| Compound | Symmetry | Method | Color coordinate L* | Colour parameter a* | Yellowness (b*) | CIELAB chroma C* |
|---|---|---|---|---|---|---|
| Ca2Ni2Si | Fdd2 | r2SCAN | 77 | -2 | 6 | 7 |
| Ca3In2Ga2 | C2/m | r2SCAN | 79 | 1 | 2 | 2 |